{"compound": "Cs/1H-MoS2 free-standing monolayer with two adjacent top-face S monovacancies (one Cs atom)", "system": "where it lands from below", "method": "r2SCAN+rVV10", "electrons lost by Cs according to Bader charge analysis [e]": 0.90, "Cs magnetic moment (Hirshfeld) [μ_B]": 0.00, "spin moment of the whole cell (N↑ − N↓) [μ_B]": 1, "nearest-neighbour Cs–S distance [Å]": 3.38}
{"compound": "one Cs atom on free-standing monolayer 1H-MoSe2 with two Se vacancies, one in each face and as close as they can be", "system": "where it lands", "method": "r2SCAN+rVV10", "electrons lost by Cs according to Bader charge analysis [e]": 0.86, "Cs magnetic moment (Hirshfeld) [μ_B]": 0.00, "spin moment of the whole cell (N↑ − N↓) [μ_B]": 1, "nearest-neighbour Cs–Se distance [Å]": 3.79, "nearest-neighbour Cs–Mo distance [Å]": 4.09}
{"compound": "single Cs atom on free-standing graphene with a C monovacancy whose 3 edge atoms are substituted by N", "system": "where it lands", "method": "r2SCAN+rVV10", "electrons lost by Cs according to Bader charge analysis [e]": 0.88, "Cs magnetic moment (Hirshfeld) [μ_B]": 0.00, "spin moment of the whole cell (N↑ − N↓) [μ_B]": 0, "nearest-neighbour Cs–N distance [Å]": 2.86}
{"compound": "single Cs atom on freestanding 1T-PtS2 monolayer with one S vacancy in the top S layer", "system": "where it lands from below", "method": "r2SCAN+rVV10", "electrons lost by Cs according to Bader charge analysis [e]": 0.89, "Cs magnetic moment (Hirshfeld) [μ_B]": 0.00, "spin moment of the whole cell (N↑ − N↓) [μ_B]": 1, "nearest-neighbour Cs–S distance [Å]": 3.39, "nearest-neighbour Cs–Pt distance [Å]": 3.91}
{"compound": "one Cs atom on free-standing pristine monolayer 1T-HfSe2", "system": "where it lands", "method": "r2SCAN+rVV10", "electrons lost by Cs according to Bader charge analysis [e]": 0.89, "nearest-neighbour Cs–Se distance [Å]": 3.47}
{"compound": "Cs single atom + V_S(top) in free-standing 1H-NbS2 monolayer", "system": "where it lands from above", "method": "rev-vdW-DF2", "electrons lost by Cs according to Bader charge analysis [e]": 0.87, "Cs magnetic moment (Hirshfeld) [μ_B]": 0.00, "spin moment of the whole cell (N↑ − N↓) [μ_B]": 0, "nearest-neighbour Cs–S distance [Å]": 3.79, "nearest-neighbour Cs–Nb distance [Å]": 4.23}
{"compound": "one Cs atom on free-standing monolayer h-BN with a single N vacancy", "system": "where it lands from above", "method": "r2SCAN+rVV10", "electrons lost by Cs according to Bader charge analysis [e]": 0.84, "Cs magnetic moment (Hirshfeld) [μ_B]": 0.00, "spin moment of the whole cell (N↑ − N↓) [μ_B]": 0, "nearest-neighbour Cs–N distance [Å]": 3.11, "nearest-neighbour Cs–B distance [Å]": 3.11}
{"compound": "one Cs atom on free-standing monolayer 1H-WSe2 with one W vacancy", "system": "where it lands from above", "method": "r2SCAN+rVV10", "electrons lost by Cs according to Bader charge analysis [e]": 0.88, "Cs magnetic moment (Hirshfeld) [μ_B]": 0.00, "spin moment of the whole cell (N↑ − N↓) [μ_B]": 1, "nearest-neighbour Cs–Se distance [Å]": 3.44}